First-principles data

r²SCAN predicts that orthorhombic Ba2PtCu (space group Amm2, no. 38) has a shear modulus of 15 GPa and a Young's modulus of 38 GPa.
r²SCAN gives monoclinic Zr5NbC6 (space group C2/m, no. 12) a shear modulus of 185 GPa and a Young's modulus of 444 GPa.
r²SCAN predicts that cubic Ti2WGa (space group Fm-3m, no. 225) has a shear modulus of 66 GPa and a Young's modulus of 175 GPa.
r²SCAN gives cubic ZrP (zirconium monophosphide) (space group Fm-3m, no. 225) a shear modulus of 84 GPa and a Young's modulus of 210 GPa.
r2SCAN+rVV10 predicts that NASICON-type silver zirconium phosphate has a shear modulus of 44 GPa and a Young's modulus of 118 GPa.
r²SCAN predicts that triclinic Gd3YMo6O24 (space group P1, no. 1) has a shear modulus of 29 GPa and a Young's modulus of 77 GPa.
r2SCAN+rVV10 predicts that hexagonal RbNi2In9 (space group P6/mmm, no. 191) has a shear modulus of 27 GPa and a Young's modulus of 70 GPa.
r2SCAN+rVV10 gives orthorhombic Sc2Te3 (scandium(III) telluride) (space group Fddd, no. 70) a shear modulus of 28 GPa and a Young's modulus of 69 GPa.
r2SCAN+rVV10 predicts that orthorhombic SrSnS3 (space group Pnma, no. 62) has a shear modulus of 33 GPa and a Young's modulus of 83 GPa.
r2SCAN+rVV10 gives cubic Sc3SbTe3 (space group I4132, no. 214) a shear modulus of 32 GPa and a Young's modulus of 79 GPa.
r²SCAN predicts that rhombohedral BaBi3Fe3TiO12 (space group R3, no. 146) has a shear modulus of 39 GPa and a Young's modulus of 105 GPa.
r2SCAN+rVV10 gives monoclinic PbSBr (space group C2/m, no. 12) a shear modulus of 10 GPa and a Young's modulus of 27 GPa.
r2SCAN+rVV10 predicts that trigonal K3V3O8 (space group P-3m1, no. 164) has a shear modulus of 39 GPa and a Young's modulus of 97 GPa.
r2SCAN+rVV10 gives orthorhombic La3Ni2Sn3 (space group Cmcm, no. 63) a shear modulus of 35 GPa and a Young's modulus of 90 GPa.
r²SCAN predicts that tetragonal TmFe2B2 (space group I4/mmm, no. 139) has a shear modulus of 101 GPa and a Young's modulus of 258 GPa.
r²SCAN gives tetragonal Ca3UN4 (space group I4/mmm, no. 139) a shear modulus of 80 GPa and a Young's modulus of 199 GPa.
r²SCAN gives monoclinic Mg4In (space group P21/m, no. 11) a shear modulus of 17 GPa and a Young's modulus of 45 GPa.
r²SCAN predicts that monoclinic Sr2Pd6Ge (space group C2/m, no. 12) has a shear modulus of 35 GPa and a Young's modulus of 94 GPa.
r²SCAN gives hexagonal Ru2B3 (space group P63/mmc, no. 194) a shear modulus of 189 GPa and a Young's modulus of 474 GPa.
r2SCAN+rVV10 gives cubic sodium selenoantimonate a shear modulus of 6 GPa and a Young's modulus of 18 GPa.
r2SCAN+rVV10 predicts that CuPS3 (space group P42/mnm) has a shear modulus of 17 GPa and a Young's modulus of 44 GPa.
r2SCAN+rVV10 gives tetragonal Hg2SnSiAs4 (space group I-4, no. 82) a shear modulus of 29 GPa and a Young's modulus of 75 GPa.
r2SCAN+U gives Ba16Sc7VMo8O48 (space group I4/mmm) a shear modulus of 93 GPa and a Young's modulus of 233 GPa.
r²SCAN predicts that G-phase Hf6Co16Ge7 has a shear modulus of 108 GPa and a Young's modulus of 271 GPa.
r²SCAN predicts that Ta24W7Ga (space group Fm-3m) has a shear modulus of 68 GPa and a Young's modulus of 185 GPa.
r²SCAN gives orthorhombic HfPtSi (space group Pnma, no. 62) a shear modulus of 110 GPa and a Young's modulus of 281 GPa.
r²SCAN predicts that hexagonal Zr3Cu4Si2 (space group P-62m, no. 189) has a shear modulus of 84 GPa and a Young's modulus of 213 GPa.
r²SCAN predicts that cubic NbMo3 (space group Fm-3m, no. 225) has a shear modulus of 107 GPa and a Young's modulus of 280 GPa.
r²SCAN gives tetragonal Sr4Ta3O10 (space group I4/mmm, no. 139) a shear modulus of 77 GPa and a Young's modulus of 200 GPa.
r2SCAN+U predicts that orthorhombic Ni5HfO4(BO3)2 (space group Pnma, no. 62) has a shear modulus of 81 GPa and a Young's modulus of 211 GPa.
r2SCAN+rVV10 predicts that Sc3As2Se (space group Immm) has a shear modulus of 64 GPa and a Young's modulus of 157 GPa.
r²SCAN predicts that Hf4NbN5 (space group I4/m) has a shear modulus of 161 GPa and a Young's modulus of 406 GPa.